Simulation summary

[HSE06] O_i in a-In-Ga-Zn-O (In:Ga:Zn = 1:4:1), site whose q = 0 optimized structure is a peroxide, cation distances 1.94 Å (Ga) and 2.22 Å (In) for one O, 1.93 and 2.27 Å (both Ga) for the other (remark: a learned potential made the glass; not checked against measurements, and a related check on crystals missed; the RPA puts such levels lower in energy; one site in one model): transition level below conduction band (0/-2) = 1.68 eV
[HISS] an O vacancy in amorphous InGaZnO4 (cooled at 270 K/ps), 168-atom sample no. 5 (remark: a learned potential made the glass; not checked against measurements): transition level below conduction band (+2/0, between each charge's most stable site) = 0.50 eV
[HSE06] O-vacancy defect in an a-In-Nb-O film composition of In:Nb = 5:1 (atomic), site average (remark: a learned potential made the glass; not checked against measurements; the RPA puts such levels lower in energy; single trapped electrons weren't searched, and may be lower in hybrids; at some sites another trap is over 1 eV lower): transition level below conduction band (+2/0, with both charges kept at one site) = -0.15 eV
[DD-PBE0] interstitial O in non-crystalline Ga-Zn oxide of metal ratio Ga:Zn = 1:2, site hosting a peroxide anion at net defect charge 0, cation–O distances 1.89 Å (Ga) and 1.98 Å (Zn) for one atom, 1.96 and 1.98 Å (both Zn) for the other (remark: a learned potential made the glass; not checked against measurements, and a related check on crystals missed; one site in one model; includes a lasting rearrangement of the glass): transition level below conduction band (0/-2) = 2.01 eV